Simulation summary

At the r2SCAN + spin-orbit coupling level, hole transport in tetragonal YBi(PO4)2 (I-4m2, tetragonal) shows a Seebeck coefficient α for a doping density of 1e+18/cm³ at 300 K of 603 uV/K, a Seebeck coefficient α for a doping density of 1e+19/cm³ at 300 K of 406 uV/K, a Seebeck coefficient α for a doping density of 1e+20/cm³ at 300 K of 216 uV/K and a Seebeck coefficient α for a doping density of 1e+21/cm³ at 300 K of 60 uV/K.

At the r2SCAN + spin-orbit coupling level, electron carriers in trigonal ordered Mg0.8Cd0.2Se (P3m1, trigonal) shows a Seebeck coefficient α for a doping density of 1e+18/cm³ at 300 K of -320 uV/K, a Seebeck coefficient α for a doping density of 1e+19/cm³ at 300 K of -129 uV/K and a Seebeck coefficient α for a doping density of 1e+20/cm³ at 300 K of -17 uV/K.

At the r2SCAN + spin-orbit coupling level, electron carriers in monoclinic CuInTeS (Cc, monoclinic) (remark: The undoped crystal's own electrons and holes change the coefficient by 10 μV/K or more up to 10¹⁸ per cm³ at 600 K and up to 10¹⁸ at 900 K, and the second set's often at heavier doping and lower temperature too. Those values hang on the gap, and on giving electrons and holes the same relaxation time. r2SCAN usually makes a gap too narrow. HSE06 gives these bands a gap of 1.00 eV) shows a Seebeck coefficient α for a doping density of 1e+18/cm³ at 300 K of -194 uV/K, a Seebeck coefficient α for a doping density of 1e+19/cm³ at 300 K of -65 uV/K and a Seebeck coefficient α for a doping density of 1e+20/cm³ at 300 K of -33 uV/K.

At the HSE06 + spin-orbit coupling level, electron carriers in monoclinic CdCN3H6I3 (Cc, monoclinic) shows a Seebeck coefficient α for a doping density of 1e+18/cm³ at 300 K of -380 uV/K, a Seebeck coefficient α for a doping density of 1e+19/cm³ at 300 K of -192 uV/K, a Seebeck coefficient α for a doping density of 1e+20/cm³ at 300 K of -60 uV/K and a Seebeck coefficient α for a doping density of 1e+21/cm³ at 300 K of -34 uV/K.

According to r2SCAN + spin-orbit coupling, hole transport in orthorhombic AgSnSbS4 (Imma, orthorhombic) (remark: The undoped crystal's own electrons and holes change the coefficient by 10 μV/K or more up to 10²⁰ per cm³ at 300 K, up to 10²⁰ at 600 K and up to 10²¹ at 900 K, and the second set's often at heavier doping and lower temperature too. Those values, of which some even have their sign reversed, hang on the gap, and on giving electrons and holes the same relaxation time. r2SCAN usually makes a gap too narrow. HSE06 gives these bands a gap of 0.43 eV) has a Seebeck coefficient α for a doping density of 1e+18/cm³ at 300 K of -46 uV/K, a Seebeck coefficient α for a doping density of 1e+19/cm³ at 300 K of 46 uV/K, a Seebeck coefficient α for a doping density of 1e+20/cm³ at 300 K of 230 uV/K and a Seebeck coefficient α for a doping density of 1e+21/cm³ at 300 K of 94 uV/K.

At the r2SCAN + spin-orbit coupling level, electron carriers in orthorhombic Bi3InO7 (C2221, orthorhombic) (remark: The undoped crystal's own electrons and holes change the coefficient by 10 μV/K or more up to 10¹⁹ per cm³ at 300 K, up to 10²⁰ at 600 K and up to 10²¹ at 900 K, and the second set's often at heavier doping and lower temperature too. Those values hang on the gap, and on giving electrons and holes the same relaxation time. r2SCAN usually makes a gap too narrow. HSE06 gives these bands a gap of 0.39 eV) shows a Seebeck coefficient α for a doping density of 1e+18/cm³ at 300 K of -217 uV/K, a Seebeck coefficient α for a doping density of 1e+19/cm³ at 300 K of -421 uV/K, a Seebeck coefficient α for a doping density of 1e+20/cm³ at 300 K of -294 uV/K and a Seebeck coefficient α for a doping density of 1e+21/cm³ at 300 K of -108 uV/K.

At the HSE06 + spin-orbit coupling level, hole transport in orthorhombic Cu2SiS3 (Imm2, orthorhombic) shows a Seebeck coefficient α for a doping density of 1e+18/cm³ at 300 K of 586 uV/K, a Seebeck coefficient α for a doping density of 1e+19/cm³ at 300 K of 388 uV/K, a Seebeck coefficient α for a doping density of 1e+20/cm³ at 300 K of 190 uV/K and a Seebeck coefficient α for a doping density of 1e+21/cm³ at 300 K of 33 uV/K.

According to r2SCAN + spin-orbit coupling, electrons in Ca6GaN5 (P63/mcm) (remark: The undoped crystal's own electrons and holes change the coefficient by 10 μV/K or more up to 10¹⁸ per cm³ at 900 K, and the second set's often at heavier doping and lower temperature too. Those values hang on the gap, and on giving electrons and holes the same relaxation time. r2SCAN usually makes a gap too narrow. HSE06 gives these bands a gap of 1.63 eV) has a Seebeck coefficient α for a doping density of 1e+18/cm³ at 300 K of -372 uV/K, a Seebeck coefficient α for a doping density of 1e+19/cm³ at 300 K of -185 uV/K and a Seebeck coefficient α for a doping density of 1e+20/cm³ at 300 K of -57 uV/K.